Simulation summary

1. am-InGaZnO$_{4}$, O atom (bonded to 1 In, 1 Ga and 1 Zn; 3.03 Å from the defect) at an O vacancy (charge 0; the missing O was bonded to 2 In and 1 Zn; nearest metals In at 1.7 Å, In at 2.0 Å, Zn at 2.6 Å, Ga at 3.4 Å and Ga at 3.7 Å): r2SCAN (remark: such values missed their lab check; a learned potential made the glass) nuclear quadrupole coupling constant C_Q of ¹⁷O 5.11 MHz, asymmetry η$_{Q}$ of the quadrupole coupling tensor 0.36